Simulation summary

At the DFT (PBE) level, Ce2CrN3 (Immm) shows a volume of 13.6 Å³ per atom.
At the DFT (r2SCAN) level, RaBaHf2O6 (P4/mmm) shows a net magnetic moment μ of 0.00 μB per atom.